Calculated properties

## Ca₂SnS₄(100) in Pbam, orthorhombic, 10.6 Å thick layer
r2SCAN+D3(BJ) results
ionization potential: 5.58 eV

## AgIn₃Sb₂Te₂ in P4̄m2, tetragonal, neutral In-on-Te antisite (In_Te), pure-element reservoirs, 32-atom supercell
LDA results
remark: doubtful: it includes the strain energy of another functional's geometry
defect formation energy: 1.69 eV

## ZrPdAs in P31m, trigonal, Hf-for-Zr substitution (Hf_Zr), 1 out of 9
HSE results
density of states within about 0.4 eV of the Fermi level: 0.492 states/eV per atom

## TiCu₂(100) in Cmcm, orthorhombic, 11.8 Å thick layer
WC results
density of states within about 0.4 eV of the Fermi level: 0.953 states/eV per atom

## Au₂In₆Sn in P3̄m1, trigonal
r²SCAN results
energy of formation: -0.19 eV per atom

## SrHfV₂O₈ in P1̄, triclinic, neutral O vacancy (Vac_O) (site 2 of 3), calculated in a cell of 36 atoms
r²SCAN results
remark: doubtful: two programs disagree under PBEsol
calculated widest gap near the Fermi level: 1.994 eV

## Co₃Pt₅(110) in P4/mmm, tetragonal, 3.8 Å thick layer
HSE results
remark: doubtful: the cells may be in different spin or electronic states, so their differences needn't come from the stated change
density of states within about 0.2 eV of the Fermi level: 0.413 states/eV per atom
spin polarisation near the Fermi level: -34.02 %
largest spin moment on one atom: 2.538 μB

## Mg₄Pt₂GaGe(112̄0) in P6̄m2, hexagonal, 10.9 Å thick layer
r²SCAN results
work function: 4.26 eV

## CaPb₄Te₂Se₃ in Cm, monoclinic
HSE results
volume: 31.1 Å³ per atom

## TaMoS₂Se₂ in P3m1, trigonal, I-for-Se substitution (I_Se) (site 1 of 4), 1 out of 12
HSE06+D3(BJ) results
density of states within about 0.4 eV of the Fermi level: 0.358 states/eV per atom

## Ti₄ZnGeC₂ in P6̄m2, hexagonal
r²SCAN results
density of states within about 0.4 eV of the Fermi level: 0.462 states/eV per atom

## ordered Mg₁.₅Zn₀.₅Au(110) in P4/mmm, tetragonal, 11.7 Å thick layer
r2SCAN+SOC results
density of states within about 0.2 eV of the Fermi level: 0.302 states/eV per atom

## Mg₄Zn₃(0001) in P6₃/m, hexagonal, 6.9 Å thick layer
optB88-vdW results
remark: doubtful: it includes the strain energy of another functional's geometry
surface energy: 0.86 J/m²

## Rb2AuBr4 in P4/mmm
GGA-PBEsol results
bulk modulus: 11 GPa

## MgV₂O₆ in C2/m, monoclinic
GGA-PBEsol results
remark: doubtful: a label or description may not fit the structure that was computed
calculated widest gap near the Fermi level: 2.535 eV
calculated gap between filled and empty levels: 2.535 eV

## ZnN₂H₄Te in P2₁, monoclinic, neutral H vacancy (V_H) (site 3 of 4), pure-element reservoirs, 32-atom supercell
LDA results
remark: doubtful: it includes the strain energy of another functional's geometry
defect formation energy: 2.25 eV